{"formula": "Zn2Sn3O8 (zinc tin oxide)", "sg": "P63mc, No. 186", "case": "-3% biaxial (0001) strain at constant perpendicular cell length", "xc": "DFT-PBEsol", "E(ε) − E(0) [meV per atom]": 31.32, "avg. in-plane stress (+ = tension) [GPa]": -14.15}
{"formula": "Fe2Co3Ga intermetallic", "sg": "P4/mmm, No. 123", "case": "(100) biaxial strain, ε = +3%", "xc": "DFT-PBEsol", "remark": "doubtful", "E(ε) − E(0) [meV per atom]": 14.58}
{"formula": "Li2F (lithium fluoride)", "sg": "P-3m1, No. 164", "case": "ε = +1.6% along [11-20], all other strain components zero", "xc": "PET-OMAD-S (machine-learned potential)", "E(ε) − E(0) [meV per atom]": 0.789, "uniaxial tensile stress (negative in compression) [GPa]": 1.320}
{"formula": "Sc2SeTe2", "case": "nanosheet, uniaxial ΔL/L_0 = +3% along the in-plane direction orthogonal to a shortest lattice vector", "xc": "PET-MAD-S 1.6 (machine-learned potential)", "E(ε) − E(0) [meV per atom]": 5.544, "in-plane uniaxial stress (+ tensile, − compressive) [N/m]": 2.020}
{"formula": "Zn2SSe", "sg": "Pmn21", "case": "+1.6% biaxial strain in the (010) plane", "xc": "PBE+D3(BJ)", "E(ε) − E(0) [meV per atom]": 3.981, "avg. in-plane stress (+ = tension) [GPa]": 1.891}
{"formula": "BiOBr", "sg": "Pnma", "case": "+2.25% biaxial strain in the (001) plane", "xc": "PET-OMat-S (machine-learned potential)", "E(ε) − E(0) [meV per atom]": 4.382, "avg. in-plane stress (+ = tension) [GPa]": 1.239}
{"formula": "InGaZnO4 (indium gallium zinc oxide)", "sg": "R3m, No. 160", "case": "(0001) biaxial strain, ε = +1.6%", "xc": "DFT-PBE", "E(ε) − E(0) [meV per atom]": 4.335, "avg. in-plane stress (+ = tension) [GPa]": 3.619}
{"formula": "ScInO3 (scandium indium oxide)", "sg": "R32, No. 155", "case": "(0001) biaxial strain, ε = +3%", "xc": "SevenNet-0 (machine-learned potential)", "E(ε) − E(0) [meV per atom]": 19.83, "avg. in-plane stress (+ = tension) [GPa]": 8.321}